First-principles data

Ta8Ru (I4/mmm) by r²SCAN => formation energy -0.15 eV per atom
rhombohedral Zr₂AsTe₂ (R3̄m, No. 166) by LDA => formation energy -1.06 eV per atom
orthorhombic K₂AgNbS₄ (Fddd, No. 70) by r²SCAN => formation energy -1.18 eV per atom
arsenopyrite-type FeAsSe by r²SCANh => formation energy -0.07 eV per atom